Computed values

formula	space group	system	method	remark	result
Al4B3P3As4	R3m	under uniaxial strain of +0.75% in the [0001] direction	DFT-PBEsol	doubtful: the gap is so narrow that the bands may be inverted	hole mass (harmonic mean over directions) 0.277 m_e
NiPd2Sn4	Cm	-	DFT-r2SCAN	-	density of states within about 0.2 eV of the Fermi level 0.358 states/eV per atom
MgCdHg2S4	R3m	-	PET-MAD-S 1.6+D3(BJ) (machine-learned potential)	-	volume 24.7 Å³ per atom
Hg2Sn2S3Te	Cm	-	DFT-r2SCAN	-	median energy of the optical transitions 2.502 eV
In4Ga3AlAs8	P-4m2	-	DFT-PBEsol	-	onset of strong absorption (10 per μm) 1.567 eV; extinction coefficient at 193 nm 2.544
AuAgBr5	C2/m	-1.6% equibiaxial strain in (100)	EV93	-	density of states within about 0.2 eV of the Fermi level 0.246 states/eV per atom
CrTiF6	R-3	-	DFT-PBEsol	-	formation energy -2.99 eV per atom
MnNi5Zn6	Immm	-	DFT-PBEsol	-	bulk modulus 160 GPa